Calculated properties

Crystal & Symmetry & Theory & θ$_{D}$ from the mean sound velocity [K] \\
\hline
tetragonal Zr$_{2}$SnGeO$_{8}$ & I$\bar{4}$2m & GGA-PBE & 468.5 \\
tetragonal RuPdZnPb & P4mm & GGA-PBEsol & 246.3 \\
trigonal Hf$_{3}$TiSi$_{2}$C$_{6}$ & P31m & PET-OMAD-S (machine-learned potential) & 389.5 \\
Cu3Ni & Pm-3m & MEAM (force field) & 385.2 \\
rhombohedral LiAgTa$_{2}$O$_{6}$ & R32 & GGA-PBEsol & 436.0 \\
InGaAl2O6 & Cm & SevenNet-l3i5 (machine-learned potential) & 535.0 \\
orthorhombic Si$_{3}$Ge$_{2}$Sn & Imm2 & PET-OMAD-S (machine-learned potential) & 341.0 \\
orthorhombic PtPd$_{5}$Si$_{3}$ & Amm2 & GGA-PBE & 311.9 \\